compound & symmetry & system & functional & remark & result \\
\hline
2H-tantalum ditelluride & P6₃/mmc & - & rev-vdW-DF2 & - & ΔEf -0.3 eV atom⁻¹ \\
BaCdO₂ & Pnma & - & r2SCANh & - & theoretical smallest direct band-gap energy Eg,dir 2.30 eV; theoretical density 6.96 g/cm3; energy above the lowest-energy combination of other phases -23 meV/atom \\
Na₂AgP & Cmcm & - & r2SCAN+rVV10 & - & K0 37 GPa \\
La2RhAl4Si2 & I4/mmm & - & DFT-r2SCAN & - & K0 86 GPa \\
CaGa2Si2O8 & C2/c & - & DFT-r2SCAN & - & ΔEf -2.7 eV atom⁻¹ \\
BaAu(210) slab & Pnma & - & DFT-r2SCAN & - & surface energy 0.5 J/m2 \\
LaAg₂Cd(331) slab & Fm3̄m & - & DFT-r2SCAN & - & E_vac − EF 3.4 eV \\
sodium cuprate(III) & C2/m & - & DFT-HSE06 & - & theoretical electronic band gap 2.5 eV \\
orthorhombic CaVO3 & Pnma & (120) surface & DFT-r2SCAN & - & surface energy 0.9 J/m2 \\
ScZrGe₄(013) slab & Amm2 & - & DFT-r2SCAN & - & surface energy 1.2 J/m2 \\
ordered In₀.₇₅Ga₀.₂₅Sb & I4̄2m & Cᵢ defect & the study of a defect (r2SCAN+rVV10, against HSE06's band edges) & - & defect formation energy at mid-gap under the most favorable growth conditions 4.31 eV; midgap interstitial formation energy E_form relative to the elemental phase 4.31 eV \\
Sr₇Mn₄FeSb₄O₂₄ & P1 & - & DFT-HSE06 & the magnetic order is undecided & net magnetization 0.3 μ_B/atom \\